GGA-PBEsol gives Hf₂Ir₅Mn in Amm2, #38 a formation enthalpy of -0.65 eV/atom. optB88-vdW predicts that Pb₄SSe₂Te in I-42m, #121 (remark: doubtful: it includes the strain energy of another functional's geometry) has a formation enthalpy of -0.32 eV/atom. vdW-DF-cx gives SrAg₂SnS₃Se in P2₁, #4 (remark: doubtful: it includes the strain energy of another functional's geometry) a formation enthalpy of -0.83 eV/atom. optB88-vdW predicts that CoAlCl₆ in C2/m, #12 has a formation enthalpy of -1.55 eV/atom. SCAN predicts that Pb₆GeSi₅ in P3m1, #156 (remark: doubtful: it includes the strain energy of another functional's geometry) has a formation enthalpy of 0.34 eV/atom. RPA@r2SCAN gives Cr3B2 in P4/mbm (remark: doubtful: it includes the strain energy of another functional's geometry) a formation enthalpy of -0.42 eV/atom. RPA@PBEsol predicts that Ru₇Co in Fm-3m, #225 (remark: doubtful: it includes the strain energy of another functional's geometry) has a formation enthalpy of 0.16 eV/atom. HSE gives Ag₃TaSSe₃ in R3m, #160 a formation enthalpy of -0.57 eV/atom. PET-MAD-S 1.6 (machine-learned potential) predicts that In2TiF6 in P-3m1 has a formation enthalpy of -2.90 eV/atom. RPA@PBEsol gives Fe₂CoGe in P4/mmm, #123 (remark: doubtful: it includes the strain energy of another functional's geometry) a formation enthalpy of -0.09 eV/atom. HSE predicts that Pb₃ZnSTe₃ in R3m, #160 (remark: doubtful: it includes the strain energy of another functional's geometry) has a formation enthalpy of -0.36 eV/atom. HSE predicts that TiAuIn₂ in P4/mmm, #123 (remark: doubtful: it includes the strain energy of another functional's geometry) has a formation enthalpy of -0.24 eV/atom.